Calculated properties

Q: What does r²SCAN molecular dynamics give for the recoil ejection of Hf from the surface of hydroxylated monoclinic HfO2(-111), with 2.3 terminal OH and 2.3 bridging OH per nm², then modified (OH replaced by F: 3.1 per nm²) (kick along the outward normal to the Hf atom, which has 6 Hf-O and 1 Hf-F bonds to the surface and lies 2.01 Å below the highest atom, 1.31 nm² cell at 0 K, one trajectory after a recoil of 24.01 eV, the departing fragment being the kicked atoms with any ligands that hung on them, less any that have broken away)?
A: The magnetization inside the outgoing fragment's atomic spheres at 124.3 fs is 0.00 μB, the magnetization inside the outgoing fragment's atomic spheres at 163.87 fs is 0.00 μB, the magnetization inside the outgoing fragment's atomic spheres at 193.87 fs is 0.00 μB and the magnetization inside the outgoing fragment's atomic spheres at 225.98 fs is 0.00 μB.